- Pd6In2As [P-62m]: r2SCAN meta-GGA permittivity at 633 nm (ε1) -4.4, permittivity at 633 nm (ε2) 26
- CaAgZn₄ [F4̄3m]: r2SCAN meta-GGA permittivity at 633 nm (ε1) -18, permittivity at 633 nm (ε2) 33
- CoAuSe₂ [P2₁/m]: r2SCAN meta-GGA permittivity at 633 nm (ε1) 16, permittivity at 633 nm (ε2) 16
- Y₃SnS₂ [Immm]: r2SCAN meta-GGA permittivity at 633 nm (ε1) 5.2, permittivity at 633 nm (ε2) 8.6
- CaPd₃As [Imma]: r2SCAN meta-GGA permittivity at 633 nm (ε1) -3.9, permittivity at 633 nm (ε2) 18
- Sr₂RhCu₃Sn₄ [P4̄m2]: r2SCAN meta-GGA permittivity at 633 nm (ε1) -9.1, permittivity at 633 nm (ε2) 11
- YIn₂Sn [P4/mmm]: r2SCAN meta-GGA permittivity at 633 nm (ε1) -13, permittivity at 633 nm (ε2) 27
- Ca₂LaZn₃ [Cmmm]: r2SCAN meta-GGA permittivity at 633 nm (ε1) -6.8, permittivity at 633 nm (ε2) 15
- SrIr₂Zn₂B [P4/mmm]: r2SCAN meta-GGA permittivity at 633 nm (ε1) 1.1, permittivity at 633 nm (ε2) 12
- LaNiRhGaAs [P4/nmm]: r2SCAN meta-GGA permittivity at 633 nm (ε1) -1.0, permittivity at 633 nm (ε2) 16
- TiPd₂Au₆ [C2/m]: r2SCAN meta-GGA permittivity at 633 nm (ε1) -6.3, permittivity at 633 nm (ε2) 42
- Sc₂CBi [R3̄m]: r2SCAN meta-GGA permittivity at 633 nm (ε1) 1.2, permittivity at 633 nm (ε2) 13
- HfSiP [P4/nmm]: r2SCAN meta-GGA permittivity at 633 nm (ε1) 9.5, permittivity at 633 nm (ε2) 10
- La3PdZn2 [P4/mmm]: r2SCAN meta-GGA permittivity at 633 nm (ε1) -4.3, permittivity at 633 nm (ε2) 18
- YPt₆In [P4/mmm]: r2SCAN meta-GGA permittivity at 633 nm (ε1) 7.7, permittivity at 633 nm (ε2) 29
- YPt₆B₂ [P6/mmm]: r2SCAN meta-GGA permittivity at 633 nm (ε1) 1.5, permittivity at 633 nm (ε2) 17
- CaYPdGa [F4̄3m]: r2SCAN meta-GGA permittivity at 633 nm (ε1) 1.1, permittivity at 633 nm (ε2) 5.0
- Mg₆IrPt₅ [P2/m]: r2SCAN meta-GGA permittivity at 633 nm (ε1) -12, permittivity at 633 nm (ε2) 17
- SrMg₂ZnIn [I4mm]: r2SCAN meta-GGA permittivity at 633 nm (ε1) -12, permittivity at 633 nm (ε2) 15
- ordered Hf₀.₅Ti₀.₅N [R3̄m]: r2SCAN meta-GGA permittivity at 633 nm (ε1) -11, permittivity at 633 nm (ε2) 3.7
- RhPt₂Cu₅ [I4/mmm]: r2SCAN meta-GGA permittivity at 633 nm (ε1) -12, permittivity at 633 nm (ε2) 17
- CaY₂Al [P4/mmm]: r2SCAN meta-GGA permittivity at 633 nm (ε1) -5.0, permittivity at 633 nm (ε2) 15
- In₃Ga₃Sn [P6₃/m]: r2SCAN meta-GGA permittivity at 633 nm (ε1) -49, permittivity at 633 nm (ε2) 17
- Sr₄CaGe₃ [I4/mcm]: r2SCAN meta-GGA permittivity at 633 nm (ε1) 15, permittivity at 633 nm (ε2) 11
- Sc₆Ge₂AsSe₃ [C2/m]: r2SCAN meta-GGA permittivity at 633 nm (ε1) 5.3, permittivity at 633 nm (ε2) 14
- Hf₆RhAl₂ [P6̄2m]: r2SCAN meta-GGA permittivity at 633 nm (ε1) 5.3, permittivity at 633 nm (ε2) 19
- Hf2Pd6Au [C2/m]: r2SCAN meta-GGA permittivity at 633 nm (ε1) 6.5, permittivity at 633 nm (ε2) 20
- Sn₃SbTe₂ [Immm]: r²SCAN+rVV10 permittivity at 633 nm (ε1) -23, permittivity at 633 nm (ε2) 35
- Ba2ScP2 [Ibam]: r²SCAN+rVV10 permittivity at 633 nm (ε1) 5.9, permittivity at 633 nm (ε2) 2.5
- MgNiSn₃ [C2/m]: r2SCAN meta-GGA permittivity at 633 nm (ε1) -13, permittivity at 633 nm (ε2) 23
- L21 Cu₂ZrAl: r2SCAN meta-GGA permittivity at 633 nm (ε1) -0.05, permittivity at 633 nm (ε2) 17
- Pt₄Cu₃Al₂ [P3̄m1]: r2SCAN meta-GGA permittivity at 633 nm (ε1) -9.1, permittivity at 633 nm (ε2) 15